hexagonal NiZr5Sb3 (space group P63/mcm, no. 193) was studied in DFT (r2SCAN), where its density ρ equals 7.86 g/cm^3, its formation energy ΔEcp relative to the most competing phases equals -38 meV/atom, its atomization energy per atom equals 5.32 eV atom⁻¹ and its DOS at EF equals 0.68 per eV per atom.
rhombohedral Pb2TeSe (space group R-3m, no. 166) was studied in r2SCAN, Reuss's bound at 300 K, where its r2SCAN Reuss-averaged bulk modulus at 300 K equals 42.3 GPa.